According to RPBE//rev-vdW-DF2, dissociation of adsorbed SiH2OC(CH3)(CHC(CH3)(O)) into adsorbed SiHOC(CH3)(CHC(CH3)(O)) and an adsorbed H atom on the (100) surface of Rh (remark: not checked against measurements) has a reaction energy (each species adsorbed separately) of -0.86 eV.
According to RPBE//r2SCAN+rVV10, the reaction SiH2Cl* → SiH2* + Cl* (decomposition of an adsorbed fragment; the group's Cl moves to a surface Ge atom that is three or more bonds from its site, and its Si atom bonds to a surface Ge atom that is two bonds from its site) at the two atoms of one dimer (Ge-SiH2Cl and Ge-Cl) on otherwise clean Ge(001)-2×1, strained by −1.5% in its plane (2.48 nm² cell) (remark: not checked against measurements; a state with two lone dangling bonds may have a lower, spin-polarized form; the reference surface relaxed to a lower form) has a reaction energy of 0.68 eV.
According to r2SCAN+rVV10//rev-vdW-DF2, the decomposition of SiH2I2* into SiHI2* and H* over Si/Ti-terminated TiSi2(131) in the C54 phase (lattice constants ordered a < b < c) (remark: not checked against measurements; an adsorbate has partly split) has a reaction energy (each species adsorbed separately) of -0.53 eV.
According to optB88-vdW//rev-vdW-DF2, the decomposition of SiCl4* to SiCl3* + Cl* over silicon-terminated tetragonal WSi2(112) with preadsorbed nitrogen (7.2 atoms/nm²) (surface cell area 1.24 nm²) (remark: not checked against measurements; the surface itself rearranges) has a reaction energy (each species adsorbed separately) of -1.27 eV.
According to optB88-vdW//rev-vdW-DF2, the reaction cyclo[CH2CH2CH2CHCH]* → cyclo[CH2CH2CHCHCH]* + H* on Si-terminated HfSi(210) (axes b < c < a) (remark: not checked against measurements) has a reaction energy (each species adsorbed separately) of 0.59 eV.
According to r2SCAN+rVV10//rev-vdW-DF2, the reaction Al(EtCp)(CH3)2* → Al(EtCp)(CH3)* + CH3* on Al-terminated NiAl(100) (remark: this method puts whole depositions too far uphill; an adsorbate's ring lies on the surface, and has nearly left its metal) has a reaction energy (each species adsorbed separately) of -0.12 eV.
At the RPBE//rev-vdW-DF2 level, CHCHCHCHC* → CHCHC* + C2H2* on the Si-terminated ZrSi2(021) surface (c < a < b) (remark: not checked against measurements) shows a reaction energy (each species adsorbed separately) of -0.32 eV.
According to r2SCAN+rVV10//rev-vdW-DF2, the reaction Al(C2H5)I2* → Al(C2H5)I* + I* on Al/Cu-terminated θ-CuAl2(101) (remark: this method puts whole depositions too far uphill) has a reaction energy (each species adsorbed separately) of -0.12 eV.